Simulation summary

We ran r²SCAN+D3(BJ) on Tl2Ba (P6_3/mmc) (remark: doubtful) and found that its density of states within about 0.2 eV of the Fermi level is 0.145 states/eV per atom.

When Ni4Fe2GeSi (P4/mmm) is calculated with r2SCAN, the density of states within about 0.2 eV of the Fermi level is 0.594 states/eV per atom, the spin polarisation near the Fermi level is -38.31 % and the largest spin moment on one atom is 2.773 μB.

When V6FeAu (Pm-3) (+1.2% shear strain between [110] and [001]) is calculated with RPBE, the density of states within about 0.2 eV of the Fermi level is 0.991 states/eV per atom.

We ran PBE on copper indium oxide (P3m1) (at a pressure of 4 GPa) and found that its density of states within about 0.2 eV of the Fermi level is 0.434 states/eV per atom and its mean Fermi velocity is 1.902 10⁵ m/s.

When HgCu3C (Pm-3m) ((001)-plane biaxial strain: -1.2%) is calculated with r2SCAN, the density of states within about 0.2 eV of the Fermi level is 0.279 states/eV per atom.

When CsCl-type ruthenium monosilicide ((001)-plane biaxial strain: +2%) is calculated with RPBE (remark: doubtful), the density of states within about 0.2 eV of the Fermi level is 0.145 states/eV per atom.

When Pb2AlCo2 (P-3m1) ((0001)-plane biaxial strain: +1%) is calculated with LDA, the density of states within about 0.2 eV of the Fermi level is 0.847 states/eV per atom, the energy relative to the unstrained cell is 1.389 meV/atom and the mean in-plane stress, positive in tension is 1.506 GPa.

We ran vdW-DF-cx on PtTiSe4 (P2/m) (remark: doubtful) and found that its density of states within about 0.2 eV of the Fermi level is 0.220 states/eV per atom.

When B2 AuCd (Pm-3m) is calculated with PBE, the density of states within about 0.2 eV of the Fermi level is 0.259 states/eV per atom and the mean Fermi velocity is 15.15 10⁵ m/s.

When Sn4Cu3Au (P2/m) (uniaxial [100] strain of -1.5%) is calculated with PBEsol (remark: doubtful: the k-mesh, or the interpolation on it, may be too coarse), the density of states within about 0.2 eV of the Fermi level is 0.314 states/eV per atom.

We ran PBEsol+D3(BJ)+SOC on tin antimonide (P6/mmm) (at a pressure of 1.5 GPa) and found that its density of states within about 0.2 eV of the Fermi level is 0.514 states/eV per atom and its mean Fermi velocity is 13.16 10⁵ m/s.

When Mo2TaN3 (P-3m1) (at a pressure of 6 GPa) is calculated with PBEsol, the density of states within about 0.2 eV of the Fermi level is 0.545 states/eV per atom.